- amorphous InZnO_x (In/Zn = 5/1), O atom (bonded to 4 In; 3.42 Å from the defect) at an O vacancy holding one H (charge +1; as H on metal; the missing O was bonded to 3 In; nearest metals In at 2.0 Å, In at 2.3 Å, In at 2.3 Å, Zn at 3.0 Å and In at 3.4 Å): r²SCAN (remark: not checked against measurements; a learned potential made the glass; without the cell's charged background, about 0.2 eV higher per unit of positive charge; with the core hole its sign may differ) O 1s XPS binding energy shift (initial-state approximation) referenced to the mean of all O sites in the defect-free film 0.16 eV, initial-state ΔBE(O 1s) vs. the same atom without the defect 0.02 eV
- amorphous In-Ga-Zn oxide (In:Ga:Zn = 3:2:1), O atom (bonded to 2 In and 1 Ga; 2.39 Å from the defect) at an O vacancy (charge 0; the missing O was bonded to 3 In; nearest metals In at 1.9 Å, In at 1.9 Å, In at 2.5 Å, In at 3.0 Å and Ga at 3.4 Å): r²SCAN (remark: not checked against measurements; a learned potential made the glass; with the core hole its sign may differ) O 1s XPS binding energy shift (initial-state approximation) referenced to the mean of all O sites in the defect-free film 0.01 eV, initial-state ΔBE(O 1s) vs. the same atom without the defect 0.03 eV
- amorphous In-Ga-Zn oxide (In:Ga:Zn = 10:1:1), O atom (bonded to 4 In; 3.78 Å from the defect) at two interstitial H from a split H2 (charge 0; as one H on metal and a hydroxyl; the metals nearest to either H are In at 1.9 Å, In at 2.0 Å, In at 2.5 Å, In at 2.6 Å and In at 2.7 Å): r²SCAN (remark: not checked against measurements; a learned potential made the glass; with the core hole its sign may differ) O 1s XPS binding energy shift (initial-state approximation) referenced to the mean of all O sites in the defect-free film 0.36 eV, initial-state ΔBE(O 1s) vs. the same atom without the defect 0.14 eV
- a-InGaZnO (In:Ga:Zn = 1:1:2), O atom (bonded to 1 In, 1 Ga and 1 Zn; 3.22 Å from the defect) at an O vacancy (charge +2; the missing O was bonded to 1 Ga and 3 Zn; nearest metals Zn at 2.2 Å, Zn at 2.3 Å, Zn at 2.3 Å, Ga at 2.7 Å and Zn at 3.2 Å): r²SCAN (remark: not checked against measurements; a learned potential made the glass; without the cell's charged background, about 0.2 eV higher per unit of positive charge; with the core hole its sign may differ) O 1s XPS binding energy shift (initial-state approximation) referenced to the mean of all O sites in the defect-free film 0.25 eV, initial-state ΔBE(O 1s) vs. the same atom without the defect 0.34 eV
- a-InGaZnO (In:Ga:Zn = 1:2:1), O atom (bonded to 4 In; 2.77 Å from the defect) at an O vacancy holding two H (charge 0; as two H on metals; the missing O was bonded to 2 In, 1 Ga and 1 Zn; nearest metals Zn at 2.1 Å, In at 2.2 Å, Ga at 2.3 Å, In at 2.4 Å and In at 3.3 Å): r²SCAN (remark: not checked against measurements; a learned potential made the glass; with the core hole its sign may differ) O 1s XPS binding energy shift (initial-state approximation) referenced to the mean of all O sites in the defect-free film 0.22 eV, initial-state ΔBE(O 1s) vs. the same atom without the defect 0.20 eV
- a-InGaZnO (In:Ga:Zn = 2:1:2), O atom (bonded to 2 In and 1 Zn; 3.97 Å from the defect) at interstitial H (charge +1; as a hydroxyl; nearest metals Ga at 2.4 Å, Zn at 2.4 Å, Ga at 2.9 Å, Zn at 3.0 Å and In at 3.3 Å): r²SCAN (remark: not checked against measurements; a learned potential made the glass; without the cell's charged background, about 0.2 eV higher per unit of positive charge; with the core hole its sign may differ) O 1s XPS binding energy shift (initial-state approximation) referenced to the mean of all O sites in the defect-free film -0.16 eV, initial-state ΔBE(O 1s) vs. the same atom without the defect 0.14 eV
- amorphous Ga<sub>2</sub>O<sub>3</sub>, O atom (bonded to 3 Ga; 2.45 Å from the defect) (the lower in shift of 2 such) at an O vacancy holding two H (charge 0; as two H on metals; the missing O was bonded to 3 Ga; nearest metals Ga at 1.9 Å, Ga at 2.2 Å, Ga at 2.6 Å, Ga at 2.7 Å and Ga at 2.9 Å): r²SCAN (remark: not checked against measurements; a learned potential made the glass; with the core hole its sign may differ) O 1s XPS binding energy shift (initial-state approximation) referenced to the mean of all O sites in the defect-free film 0.39 eV, initial-state ΔBE(O 1s) vs. the same atom without the defect 0.10 eV
- a-InGaZnO (In:Ga:Zn = 1:4:1), O atom (bonded to 3 Ga; 2.60 Å from the defect) at interstitial H (charge -1; as H on metal; nearest metals Ga at 1.6 Å, Zn at 2.4 Å, Ga at 2.8 Å, Zn at 2.9 Å and Ga at 3.0 Å): r²SCAN (remark: not checked against measurements; a learned potential made the glass; usually not the lowest form at this charge; without the cell's charged background, about 0.2 eV higher per unit of positive charge; with the core hole its sign may differ) O 1s XPS binding energy shift (initial-state approximation) referenced to the mean of all O sites in the defect-free film 0.02 eV, initial-state ΔBE(O 1s) vs. the same atom without the defect -0.52 eV
- amorphous InGaZnO<sub>4</sub>, O atom (bonded to 3 In and 1 Ga; 3.40 Å from the defect) at an O vacancy with one H 3.5 Å away (charge -1; as H on metal; the missing O was bonded to 3 In and 1 Ga; the metals nearest to the vacant site are In at 1.6 Å, In at 1.8 Å, In at 2.2 Å, Zn at 3.5 Å and Ga at 3.6 Å): r²SCAN (remark: not checked against measurements; a learned potential made the glass; metals trap two of the electrons, and in HSE06 such forms are almost never as stable as charge +1; without the cell's charged background, about 0.2 eV higher per unit of positive charge; with the core hole its sign may differ) O 1s XPS binding energy shift (initial-state approximation) referenced to the mean of all O sites in the defect-free film 0.30 eV, initial-state ΔBE(O 1s) vs. the same atom without the defect 0.05 eV
- amorphous GaZnO_x (Ga/Zn = 2/1), O atom (bonded to 2 Ga and 1 Zn; 2.65 Å from the defect) at an O vacancy with one H 2.0 Å away (charge -1; as H on metal; the missing O was bonded to 2 Ga and 2 Zn; the metals nearest to the vacant site are Ga at 1.5 Å, Zn at 1.6 Å, Ga at 2.0 Å, Zn at 2.7 Å and Zn at 2.8 Å): r²SCAN (remark: not checked against measurements; a learned potential made the glass; metals trap two of the electrons; without the cell's charged background, about 0.2 eV higher per unit of positive charge; with the core hole its sign may differ) O 1s XPS binding energy shift (initial-state approximation) referenced to the mean of all O sites in the defect-free film 0.10 eV, initial-state ΔBE(O 1s) vs. the same atom without the defect -0.20 eV
- amorphous InZnO_x (In/Zn = 1/5), O atom (bonded to 4 Zn; 2.67 Å from the defect) at an O vacancy (charge +2; the missing O was bonded to 4 Zn; nearest metals Zn at 1.9 Å, Zn at 1.9 Å, Zn at 2.1 Å, Zn at 2.3 Å and Zn at 3.4 Å): r²SCAN (remark: not checked against measurements; a learned potential made the glass; includes a lasting rearrangement of the glass; without the cell's charged background, about 0.2 eV higher per unit of positive charge; with the core hole its sign may differ) O 1s XPS binding energy shift (initial-state approximation) referenced to the mean of all O sites in the defect-free film -0.06 eV, initial-state ΔBE(O 1s) vs. the same atom without the defect 0.34 eV
- a-InGaZnO (In:Ga:Zn = 1:3:6), O atom (bonded to 3 Zn; 3.17 Å from the defect) at interstitial H (charge +1; as a hydroxyl; nearest metals Ga at 2.5 Å, Zn at 2.6 Å, In at 3.0 Å, Zn at 3.0 Å and Zn at 3.1 Å): r²SCAN (remark: not checked against measurements; a learned potential made the glass; without the cell's charged background, about 0.2 eV higher per unit of positive charge; with the core hole its sign may differ) O 1s XPS binding energy shift (initial-state approximation) referenced to the mean of all O sites in the defect-free film -0.45 eV, initial-state ΔBE(O 1s) vs. the same atom without the defect 0.03 eV